First-principles data

Q: What does DFT (PBEsol) give for Ca4AgAuO6 in C2/m (2 + 2 superlattice)?
A: The density of states within about 0.4 eV of the Fermi level is 0.131 states/eV per atom.

Q: What does DFT (PBEsol) give for Ga3Co2Mg2 in C2/m?
A: The density of states within about 0.4 eV of the Fermi level is 0.592 states/eV per atom.